Sn₃S₄Se₂ (#164), substitutional Ga impurity at the Sn site (Ga_{Sn}) (next to 6 S), site fraction 1/12; PET-OMAD-S+D3(BJ) (machine-learned potential); substitution energy 0.50 eV